First-principles data

When a Sr$_2$Cu$_2$S$_3$(001) slab (C2/m, monoclinic) (outermost layer S, subsurface Cu) is calculated with r2SCAN, the direction-averaged surface stress (tensile positive) is 0.2 N/m.